PET-OMAD-S (machine-learned potential) gives monoclinic Sn2Cd3Se2Te3 (space group C2/m) an E_form of -0.35 eV atom⁻¹.